Simulation summary

crystal & method & remark & energy relative to the P1 structure [meV/atom] \\
\hline
low cristobalite (silicon dioxide) & GGA-PBEsol & doubtful: it includes the strain energy of another functional's geometry & -35.65 \\